Simulation summary

harmonic transition-state theory on RPBE//rev-vdW-DF2 predicts that the reaction IrF* → Ir* + F* on Ir(211) precovered with 11.0 O per nm² (1.09 nm² cell) (remark: the layer rearranges into a higher form than its reference, and a lower one may exist; the barrier may be too high, as the path starts above the reactants' lowest state; the search may have missed a lower arrangement of the layer) has a log10 k_fwd (s⁻¹) at 200 °C of 5.3, a log10 k_fwd (s⁻¹) at 300 °C of 6.5 and a log10 k_fwd (s⁻¹) at 400 °C of 7.3.